DFT results

KCuThSeS2 (Cmcm) / r²SCAN+SOC / r2SCAN-calculated gap including spin-orbit effects: 2.12 eV
C8H8Ag2N6O11Zn (P-1) / r²SCAN+SOC / r2SCAN-calculated gap including spin-orbit effects: 2.53 eV